DFT results

According to optB88-vdW//rev-vdW-DF2, the surface reaction SiClOH_ads → OH_ads + SiCl_ads on Mo5Si3(110), Si termination (remark: not checked against measurements) has an energy change of the surface reaction, each species adsorbed on its own of 0.21 eV.
According to r²SCAN+rVV10//rev-vdW-DF2, the surface reaction Al(N(CH3)2)3I(ads) → Al(N(CH3)2)3(ads) + I(ads) on θ-CuAl2(001) with Al termination (remark: this method puts whole depositions too far uphill) has an energy change of the surface reaction, each species adsorbed on its own of 0.03 eV.
According to r²SCAN+rVV10//rev-vdW-DF2, the elementary step CH3C(C)C(CC)CHCHCC* + * → CH3C(C)C(C)CHCHCC* + C* on Ru(0001) (remark: not checked against measurements) has an energy change of the surface reaction, each species adsorbed on its own of -0.59 eV.
At the r²SCAN+rVV10//rev-vdW-DF2 level, Si2Cl6* → 2 SiCl3* on Co/Si-terminated CoSi(100) (remark: not checked against measurements; the slab's lower magnetic state isn't used) shows an energy change of the surface reaction, each species adsorbed on its own of -1.23 eV.
At the r²SCAN+rVV10 level, the reaction O-H* + SiMe3(NMe2) → O-SiMe3* + HNMe2 (SiMe3(NMe2) = (dimethylamino)trimethylsilane) on GaN(0001) with 0.75 ML OH + 0.25 ML H2O on the surface Ga atoms (1.05 nm² periodic slab model) (remark: not checked against measurements; the polar slab has an unscreened field; the slab has a lower form) shows a reaction energy to the adsorbed products, relative to the separated reactants of -0.95 eV, an E(separated products) − E(separated reactants) of -0.62 eV and a desorption energy of the gaseous by-product of 0.34 eV.
At the RPBE//r²SCAN+rVV10 level, the ligand transfer F* + Al(CH3)3 → CH3* + AlF(CH3)2, which hands CH3 to a top Sr atom (originally bonded to 7 F) on SrF2(111) facet (in-plane supercell area: 1.29 nm2) (remark: not checked against measurements; the ligand ends on another atom) shows an energy of reaction between the separated reactants and the separated products of 1.16 eV.
At the optB88-vdW//r²SCAN+rVV10 level, the reaction [C5H4N]* + Hf(NEtMe)4 → NEtMe* + [C5H4N]Hf(NEtMe)3* (Hf(NEtMe)4 = tetrakis(ethylmethylamido)hafnium) at a full inhibitor layer of pyridine (bound by pyridine → C5H4N* + ½ H2; 4.7 per nm²), less one molecule per cell, on bare tungsten(110) (1.48 nm² periodic slab model) (remark: not checked against measurements) shows a reaction energy to the adsorbed products, relative to the separated reactants of 1.29 eV.
According to r²SCAN+rVV10//rev-vdW-DF2, the reaction cyclo[CH(SiCl)CHCHCHCH]* → (Cp)* + SiCl* on Si-terminated NbSi2(10-12) (remark: not checked against measurements) has an energy change of the surface reaction, each species adsorbed on its own of -0.44 eV.
At the r²SCAN+rVV10 level, the reaction Hf(OiPr)4 → Hf(OiPr)3* + OiPr* (Hf(OiPr)4 = tetraisopropoxohafnium) on pristine TiN(100) (1.78 nm² periodic slab model) (remark: not checked against measurements) shows a ΔE, separated reactants → adsorbed products, annealed surface of -2.68 eV.
At the rev-vdW-DF2//r²SCAN+rVV10 level, the reaction MoO2Cl2 → MoO2Cl* + Cl* at a full inhibitor layer of butylamine (bound by BuNH2 → C4H10N* + ½ H2; 5.9 per nm²), less one molecule per cell, on bare Mo(110) (1.54 nm² cell) (remark: not checked against measurements; the inhibitors move aside, over an unknown barrier) shows a reaction energy to the adsorbed products, relative to the separated reactants of -3.49 eV.
At the optB88-vdW//rev-vdW-DF2 level, Si2H6_ads + Cl_ads → SiH3SiH2_ads + HCl_ads over IrSi(011) with Si termination (cell axes b < a < c) (remark: not checked against measurements; an adsorbate has partly split) shows an energy change of the surface reaction, each species adsorbed on its own of -0.46 eV.
According to r²SCAN+rVV10, the etch step *PtCl2 + *Cl → PtCl3(g) (the Pt is an adatom, and takes Cl from the terrace) on Pt(111) whose terrace holds 5.6 Cl atoms per nm² (in-plane supercell area: 1.07 nm2) (remark: not checked against measurements; its electronic state is in doubt) has a reaction energy to the adsorbed products, before desorption of -0.02 eV and a reaction energy to the most stable adsorbed product state found of -0.23 eV.
At the r²SCAN+rVV10 level, the reaction Ru(acac)2(CO)2 → Ru(acac)2(CO)* + CO (Ru(acac)2(CO)2 = bis(acetylacetonato)dicarbonylruthenium) at a full inhibitor layer of acetic acid (bound by AcOH + OH* → C2H3O2* + H2O; 3.4 per nm²) on amorphous SiO2 with 4.1×10¹⁴ OH/cm² (1.45 nm² periodic slab model) (remark: not checked against measurements; one patch of a glass that a learned potential made; the separated products may be too high; the slab has a lower form) shows an E(separated products) − E(separated reactants) of 1.42 eV.
According to optB88-vdW//rev-vdW-DF2, the reaction TaF3* → TaF2* + F* on Al-terminated Al3Ta(110) (remark: this method puts whole depositions too far uphill) has an energy change of the surface reaction, each species adsorbed on its own of 0.30 eV.
At the r²SCAN+rVV10//rev-vdW-DF2 level, the reaction SiHI2* → SiI2* + H* on Si-terminated MnP-type RhSi(011) (axes b < a < c) (remark: not checked against measurements) shows an energy change of the surface reaction, each species adsorbed on its own of -0.15 eV.
According to r²SCAN+rVV10, the reaction [C4H12NSi]H* + MoO2Cl2 → [C4H12NSi]MoO2Cl* + HCl at a full inhibitor layer of bis(dimethylamino)dimethylsilane (bound by SiMe2(NMe2)2 + 2 H* → SiC4H13N* + C2H7N; 2.0 per nm²) on amorphous WO3 surface bearing 4.1 OH groups per square nanometer, a model of the native oxide on W metal (1.46 nm² periodic slab model) (remark: not checked against measurements; a product has no bond to the surface, and might desorb; one patch of a glass that a learned potential made; other bonds change too; the reference layer relaxed to a lower form) has a reaction energy to the adsorbed products, relative to the separated reactants of -0.49 eV and an E(separated products) − E(separated reactants) of -0.07 eV.
According to rev-vdW-DF2//r²SCAN+rVV10, the etch step *IrO + *O → IrO2(g) (the Ir is an adatom, and takes O from the terrace) on Ir(111) whose terrace holds 1.0 O atoms per nm² (in-plane supercell area: 1.02 nm2) (remark: not checked against measurements; the open-shell product is less sure) has a reaction energy with the separated products as the final state of 4.18 eV and a product desorption energy of 3.68 eV.
According to r²SCAN+rVV10//rev-vdW-DF2, the NiSi(010) surface step CHCHCHCHC(ad) → CCHCHCHC(ad) + H(ad) (Ni/Si-terminated, cell edges b < a < c) (remark: not checked against measurements; the surface itself rearranges) has an energy change of the surface reaction, each species adsorbed on its own of 0.78 eV.
At the r²SCAN+rVV10//rev-vdW-DF2 level, decomposition of adsorbed CH3C(C)(CH3)NH2 to adsorbed CH3C(C)CH3 and adsorbed NH2 on the Ni(111) surface (remark: not checked against measurements) shows an energy change of the surface reaction, each species adsorbed on its own of -0.26 eV.
According to rev-vdW-DF2, the dissociation of adsorbed CH3C(C)C(C)CH3 into 2 adsorbed CH3CC on Ru/Si-terminated CsCl-type RuSi(110) (remark: not checked against measurements) has an energy change of the surface reaction, each species adsorbed on its own of 0.95 eV.
At the RPBE//rev-vdW-DF2 level, the reaction MoCp2(NH)* → MoCp(NH)* + (Cp)* on Mo/N-terminated β-Mo2N(001) (remark: this method puts whole depositions too far uphill; the program warned about an electronic state) shows an energy change of the surface reaction, each species adsorbed on its own of -1.03 eV.
At the RPBE//rev-vdW-DF2 level, dissociation of adsorbed CH3C(CH2)N into CH2C(CH2)N* and H* on Si-terminated NiSi2(111) (remark: not checked against measurements) shows an energy change of the surface reaction, each species adsorbed on its own of 0.03 eV.
According to RPBE//rev-vdW-DF2, dissociation of adsorbed SiHF3 into SiF3* and H* on Si-terminated Mo3Si(110) (remark: not checked against measurements) has an energy change of the surface reaction, each species adsorbed on its own of -0.06 eV.
According to HSE06-D3(BJ)//r²SCAN+rVV10, the reaction O-H* + HfCpCl3 → O-Hf(C5H5)Cl2* + HCl (HfCpCl3 = trichloro(cyclopentadienyl)hafnium) at a full inhibitor layer of bis(dimethylamino)dimethylsilane (bound by SiMe2(NMe2)2 + H* → SiC4H12N* + C2H7N; 1.7 per nm²), less one molecule per cell, on amorphous HfO2 with 6.7×10¹⁴ OH/cm² (1.19 nm² periodic slab model) (remark: not checked against measurements; one patch of a glass that a learned potential made) has a reaction energy to the adsorbed products, relative to the separated reactants of -1.08 eV.
At the r²SCAN on r²SCAN+rVV10 geometries level, the reaction Si-H + HBr → Si-Br + H2 of one molecule with one Si-H bond in hydrogenated amorphous silicon carbonitride (SiCN:H) with 39% H (modelled as Si36N22C28H54) (at one 1.5 Å bond picked as typical, with the attacked Si bonded to 1 H, 1 N and 2 C, and the leaving H to 1 Si) (remark: the same calculation in r2SCAN+rVV10 missed its lab check on reaction energies; the glass is a bond-switching model) shows an energy change on reaction (starting from the free gas and the empty glass, by-product lost to the gas phase, negative if energetically favoured) of -0.82 eV.
According to r²SCAN+rVV10, the reaction O-H* + MoCl5 → O-MoCl4* + HCl at a full inhibitor layer of acetylacetone (enol) (bound by Hacac + OH* → C5H7O2* + H2O; 3.0 per nm²), less one molecule per cell, on hydroxylated ZrO2(-111) in the monoclinic phase, with 4.5 bridging OH/nm² (1.33 nm² periodic slab model) (remark: not checked against measurements; the reference layer relaxed to a lower form) has a reaction energy to the adsorbed products, relative to the separated reactants of -1.38 eV and an E(separated products) − E(separated reactants) of -1.45 eV.
According to HSE06-D3(BJ)//r²SCAN+rVV10, the reaction C (second layer) + Si (top layer) → C (top layer) + Si (second layer) (direct exchange between the top two layers; the two bonded atoms swap places directly, with no adatom or vacancy to help) on Cl/Si(001)-(2×1) with ε∥ = −1.5% (2.29 nm² simulation cell) (remark: not checked against measurements) has an E_rxn of 1.40 eV.
According to rev-vdW-DF2, the reaction CH3N(CH)CH3* → N(CH3)2* + CH* on Al-terminated Al3Ti(110) (remark: not checked against measurements) has an energy change of the surface reaction, each species adsorbed on its own of -0.86 eV.
At the r²SCAN+rVV10//rev-vdW-DF2 level, the reaction CHCC* → CH* + C2* on Cu(111) (remark: not checked against measurements) shows an energy change of the surface reaction, each species adsorbed on its own of 0.94 eV.
At the r²SCAN+rVV10 level, the reaction MoO2Cl2 → MoOCl2(H)* + O* (in which the surface's Si-Si bond parts, with what it took from the surface in brackets) on Si(100)-(2×1), with one OH and one H on each dimer, and every OH on the same side of the row (1.18 nm² cell) (remark: not checked against measurements; other bonds change too) shows a reaction energy to the adsorbed products, relative to the separated reactants of -2.15 eV.
According to RPBE//rev-vdW-DF2, SiClF2(ads) → SiClF(ads) + F(ads) on C54-TiSi2(131) (Si/Ti termination, a < b < c) (remark: not checked against measurements) has an energy change of the surface reaction, each species adsorbed on its own of -0.52 eV.
According to rev-vdW-DF2//r²SCAN+rVV10, the reaction SiH4 → SiH3* + H* (opening one of the surface's Si-Ge bonds) on hydrogen-passivated Si0.5Ge0.5(100)-(2×1) surface with a single H on every dimer atom (1.22 nm² periodic slab model) (remark: not checked against measurements; one random arrangement of the alloy) has a reaction energy to the adsorbed products, relative to the separated reactants of -0.21 eV.